Calculated properties

Q: What does RPBE give for V(Si) in WSi2 (tungsten disilicide) in I4/mmm, tetragonal (remark: the same calculation in r2SCAN missed its lab check on diffusion in compounds)?
A: The in-plane migration energy Em (⊥ c) is 0.62 eV and the migration energy Em (∥ c) is 1.12 eV.

Task: estimate the r²SCAN result for diffusion of the F interstitial or interstitialcy along the (10-12) twin boundary in WC-type TaN (remark: not checked against measurements).
Answer: migration barrier along [1-210] 1.80 eV